La3TiAl2O9 (#65); DFT (r2SCAN); unit-cell parameter a: 5.408 angstrom; cell parameter along the b axis: 16.27 angstrom; c-axis length: 3.864 angstrom; density: 6.472 g/cm3; mean NN distance: 2.041 angstrom